## Mg3Ni7B2 (space group R-3m)
DFT-r2SCAN results
mean Bader basin volume (Mg): 5.8 Å³
mean Bader basin volume (Ni): 15.2 Å³
mean Bader basin volume (B): 7.8 Å³

## rhombohedral AuAg2Ca4 (space group R-3m)
DFT-r2SCAN results
elastic constant (C11): 45.3 GPa
elastic constant (C12): 28.1 GPa
elastic constant (C13): 26.8 GPa
elastic constant (C33): 47.2 GPa
elastic constant (C44): 13.7 GPa
elastic constant (C14): 2.7 GPa